crystal & case & functional & remark & result \\
\hline
elementary step HCHO* → HCO* + H* on CO-covered Ru(0001) with 9.8 preadsorbed CO per nm² & A = 1.02 nm² & harmonic transition-state theory on RPBE//rev-vdW-DF2 & any barrier to entering the layer is left out & log10 γ (reaction probability per gas-phase collision with the surface, no blocking by the layer, 300 °C) -8.2 \\
reaction Mo((CH3)3CN)2Cl2* → Mo((CH3)3CN)2Cl* + Cl* on Mo(110) precovered with 2.3 (CH3)3CN per nm² & A = 1.75 nm² & harmonic transition-state theory on RPBE//rev-vdW-DF2 & the saddle has no imaginary mode on a rigid slab; may be too fast, as any rise to the separated fragments isn't counted & log10 γ (reaction probability per gas-phase collision with the surface, no blocking by the layer, 300 °C) -23.9 \\
reaction Rh(EtCp)(cod)* → Rh(cyclo[CCH2CH2CHCHCH2CH2CH])(EtCp)* + H* on Rh(100) & cod: 1,5-cyclooctadiene & harmonic transition-state theory on r2SCAN+rVV10//rev-vdW-DF2 & the same calculation in rev-vdW-DF2 missed its lab check on barriers; the path may rise further; only an estimate, as no saddle converged; further bonds break past the saddle & log₁₀ of the surface reaction probability per collision from the gas phase at 300 °C 0.0 \\
reaction Ir(MeCp)(chd)* → Ir(chd)* + (MeCp)* on Ir(211) precovered with 1.6 (MeCp) per nm² & 1.82 nm² cell, chd: 1,3-cyclohexadiene & harmonic transition-state theory on rev-vdW-DF2 & this method missed its lab check on clean surfaces' barriers; may be too fast, as any rise to the separated fragments isn't counted & log10 γ (reaction probability per gas-phase collision with the surface, no blocking by the layer, 300 °C) 0.0 \\